[rev-vdW-DF2] pristine RuAl(110), ordered monolayer of the phosphonic acid C8H19O3P (R-PO(OH)2 → RPO3* + H2, R = octyl), Γ = 3.19 molecules nm⁻², 2/cell (remark: this kind of calculation missed its lab check; r2SCAN+rVV10's magnetism here may be an artefact; such changes were mostly too negative; the molecules pull a cation off the surface, and may etch it): work function shift ΔΦ on coating = -1.19 eV
[optB88-vdW on rev-vdW-DF2 geometries] clean alpha-Al2O3 (0001), ordered monolayer of the carboxylic acid C8H8O2 (R-COOH → RCOO* + H*, R = benzyl, H* on a surface anion), Γ = 3.41 molecules nm⁻², 2/cell (remark: this kind of calculation missed its lab check; such changes were mostly too negative): WF shift vs. uncoated substrate (flat-band vacuum-level step) = -1.21 eV
[r2SCAN+rVV10 on rev-vdW-DF2 geometries] bare Ir(111), ordered monolayer of the carboxylic acid C9H18O2 (R-COOH → RCOO* + ½ H2, R = octyl), 5.24 molecules per nm², 1 per cell (remark: this kind of calculation missed its lab check; such changes were mostly too negative): work function shift ΔΦ on coating = -2.27 eV
[optB88-vdW on rev-vdW-DF2 geometries] pristine (110) surface of rutile TiO2, ordered monolayer of the thiol C12H23F3S (R-SH → RS* + H*, R = 12,12,12-trifluorododecyl, H* on a surface anion), Γ = 2.61 molecules nm⁻², 1/cell (remark: this kind of calculation missed its lab check; sensitive to the slab's thickness; such changes were mostly too negative): WF shift vs. uncoated substrate (flat-band vacuum-level step) = -0.34 eV
[rev-vdW-DF2] pristine GaN(10-10), ordered monolayer of the phosphonic acid C2H7O3P (R-PO(OH)2 → RPO3H* + H*, R = ethyl, H* on a surface anion), Γ = 2.43 molecules nm⁻², 2/cell (remark: this kind of calculation missed its lab check; such changes were mostly too negative; protons moved, so the layer isn't quite the equation's product): WF shift vs. uncoated substrate (flat-band vacuum-level step) = 0.45 eV